Simulation summary

We ran vdW-DF3-opt2 on Ba10Zr4TiS20 (I4/m) and found that its volume is 27 A^3/atom.
We ran r2SCAN+rVV10 on a neutral vacancy on the vanadium sublattice (v(V)) in Mg3VS4 (magnesium vanadium sulfide) (R-3m, rhombohedral) and found that its total magnetic moment change ΔM upon vacancy formation is 2.06 μB.
We ran LDA on the (10-10) surface plane of La6Rh5 intermetallic (P-31m, trigonal) and found that its work function Φ is 2.8 eV.
We ran r²SCAN on a neutral vacancy on the Cu sublattice (V(Cu)) in spinel CuInSnS4 (Imma, orthorhombic) (Cu-rich chemical potentials) and found that its ΔEf is 1.1 eV.
When Ni12Zn9Sn2Ge (nickel zinc tin germanide) (Pmmm, orthorhombic) is calculated with r²SCAN, the bulk modulus K is 164 GPa.
We ran r2SCAN+rVV10 on the (001) surface plane of GeSeS (P2_1/c, monoclinic) and found that its E_vac − E_VBM is 6.2 eV.
We ran r²SCAN on Ba2SnB6O6S6 (R-3, rhombohedral) and found that its volume is 20 A^3/atom.
When the (011) surface plane of NaPtGa2 intermetallic (Pnma, orthorhombic) is calculated with r2SCAN+rVV10, the E_surf is 0.8 J/m².